First-principles data

amorphous SiO2 with 4.1 OH per nm², reaction O-H* + O-Ge(OH)3* → (O)2Ge(OH)2* + H2O (condensation; following O-H* + GeCl4 → O-GeCl3* + HCl and then O-GeCl3* + H2O → O-GeCl2(OH)* + HCl and then O-GeCl2(OH)* + H2O → O-GeCl(OH)2* + HCl and then O-GeCl(OH)2* + H2O → O-Ge(OH)3* + HCl; the grafted Ge is bonded to one O of the surface), 1.45 nm² cell by HSE06-D3(BJ)//r2SCAN+rVV10 (remark: one patch of a glass that a learned potential made) → calculated initial band gap Eg of the thin slab with its surface states 7.04 eV, top of the slab's occupied states referenced to vacuum before the step -9.00 eV, pre-reaction slab LUMO (vs. vacuum) -1.96 eV, calculated thin-slab band gap with surface states for the activated complex 7.24 eV, calculated thin-slab band gap with surface states for the product surface after any gaseous product has desorbed 7.38 eV, slab HOMO energy vs. vacuum after reaction (any gas-phase product removed) -9.23 eV
chlorinated α-Al2O3(0001), with 5.1 terminal Cl and 5.1 bridging OH per nm², reaction O-H* + Si2Cl6 → O-Si(SiCl3)Cl2* + HCl (first ligand exchange; SiCl3 = trichlorosilyl), 1.37 nm² cell by HSE06-D3(BJ)//r2SCAN+rVV10 → calculated initial band gap Eg of the thin slab with its surface states 6.88 eV, top of the slab's occupied states referenced to vacuum before the step -9.46 eV, pre-reaction slab LUMO (vs. vacuum) -2.58 eV, calculated thin-slab band gap with surface states for the product surface after any gaseous product has desorbed 5.21 eV, slab HOMO energy vs. vacuum after reaction (any gas-phase product removed) -8.47 eV, energy of the slab's lowest unoccupied state relative to the vacuum level after reaction and removal of any gas-phase product -3.26 eV
Ge(100)-(2×1), with one H on each dimer atom, etch step (*Ge)2GeI2 → the surface without it + GeI2(g) (GeI2 leaving; once the site has reacted with 1 HI), 1.28 nm² cell by HSE06-D3(BJ)//r2SCAN+rVV10 (remark: its k-points omit Γ, so the gap may be too wide; the saddle may be that of another motion) → calculated electronic band gap of the thin slab in the transition structure, with surface states included 0.73 eV
β-Si3N4(0001) with 6.0 NH2 and 6.0 NH per nm², etch step (*N)2(*NH)Si(SH) + HF(g) + H2O(g) → (*N)2SiF(SH) + *NH2 + H2O(g) (HF breaking the Si-N back bond (to *NH), with H2O as the proton's relay), 1.50 nm² cell by HSE06-D3(BJ)//r2SCAN+rVV10 → calculated energy gap Eg of the thin slab with its surface states prior to the reaction 4.36 eV, highest occupied orbital energy of the initial slab on the absolute vacuum scale -5.16 eV, E_LUMO (slab, before reaction, vs. vacuum) -0.80 eV
otherwise Cl-covered Si(001)-2×1, reaction F* + H* → HF(g) (recombinative desorption) at the two atoms of one dimer (Si-F and Si-H), 2.36 nm² cell by r2SCAN+rVV10 (remark: its k-points omit Γ, so the gap may be too wide) → calculated initial band gap Eg of the thin slab with its surface states 1.84 eV, calculated thin-slab band gap with surface states for the product surface after any gaseous product has desorbed 1.16 eV
pristine AlN(11-20), reaction Zn(C2H5)2(g) → ZnC2H5* + C2H5* (dissociative adsorption; ZnC2H5 goes to the N atom and C2H5 to the Al atom) at two bonded surface atoms (bare Al and bare N), 1.07 nm² cell by HSE06-D3(BJ)//r2SCAN+rVV10 (remark: its k-points omit Γ, so the gap may be too wide; the path is probably at a poor site) → calculated electronic gap of the thin slab model with its surface states after reaction and before any product desorbs 3.88 eV
(100) surface of Si0.5Ge0.5 whose dimers each carry OH on silicon and H on germanium, on alternate sides of the row, etch step (*Ge)2(*GeH)Si(OH) + HF(g) + H2O(g) → (*Ge)(*GeH)SiF(OH) + *GeH + H2O(g) (HF breaking the Si-Ge back bond, with H2O as the proton's relay), at the Si that starts bonded to O at 1.66, Ge at 2.39, Ge at 2.39 and Ge at 2.46 Å, whose 2.39 Å bond breaks, 1.22 nm² cell by HSE06-D3(BJ)//r2SCAN+rVV10 (remark: its k-points omit Γ, so the gap may be too wide; one random arrangement of the alloy) → calculated energy gap Eg of the thin slab with its surface states prior to the reaction 1.89 eV, highest occupied orbital energy of the initial slab on the absolute vacuum scale -4.99 eV, E_LUMO (slab, before reaction, vs. vacuum) -3.10 eV, calculated E_LUMO − E_HOMO of the reacted thin slab (surface states counted, any gas product removed) 2.00 eV, slab HOMO energy vs. vacuum after reaction, with any gas-phase product removed -5.37 eV, slab LUMO energy vs. vacuum after reaction, with any gas-phase product removed -3.37 eV